## CoNi4Ag3 in Cmmm, orthorhombic
GGA-PBEsol results
magnetic moment per atom: 0.47 μB/atom

## CoPt6Ni5 in Cmmm, orthorhombic
r²SCAN results
magnetic moment per atom: 0.74 μB/atom

## MnSn4 in Fmmm, orthorhombic
MVS results
magnetic moment per atom: 0.00 μB/atom

## TiMnTe4 in C2/m, monoclinic, -0.8% biaxial strain parallel to (100)
r2SCAN+rVV10 results
magnetic moment per atom: 0.56 μB/atom

## Hf2VSe4Te2 in C2/m, monoclinic, under 1.5 GPa
r2SCAN+D3(BJ) results
magnetic moment per atom: 0.17 μB/atom

## Pt7Ni5 in Pmm2, -1% biaxial strain in the (010) plane
GGA-PBEsol results
magnetic moment per atom: 0.42 μB/atom

## CoPd2 in Immm, orthorhombic, parallel spins
BEEF-vdW results
magnetic moment per atom: 0.88 μB/atom

## MnNi5Al in P4/mmm, tetragonal
r²SCAN results
remark: not the ground state
magnetic moment per atom: 0.14 μB/atom